DFT results

crystal  system  theory  mean F–Ti bond distance between adsorbate and surface [angstrom]  mean S–Ti bond distance between adsorbate and surface [angstrom]  mean Bader charge summed over the atoms of a molecule's largest adsorbed fragment [e]  μ_cell(inhibited) − μ_cell(uninhibited), positive for the positive end outward [e Å]
pristine (100) surface of TiN  inhibitor layer of CF3C2H4SH (bound by CF3C2H4SH → C3H4SF3* + ½ H2), 1.78 nm² cell, 0.6 molecules per nm²  r2SCAN+rVV10  2.46  2.46  -0.70  -0.14